Calculated properties

CdSnCuO3 (space group Pmm2) by PBEsol → DOS near EF (about ±0.4 eV) 0.203 states/eV per atom
GeSi₂O₆ (space group C222, #21), biaxially strained by -3% in the (001) plane by PBEsol → computed band gap 4.53 eV
Zn₂CaPAs (space group P2/m, #10) by PBE → volume 22.5 Å3/atom
Zn₄S₂SeTe (space group P3m1, #156), P3m1-ordered, unlike-pair fraction 40% by PBE → volume 23.3 Å3/atom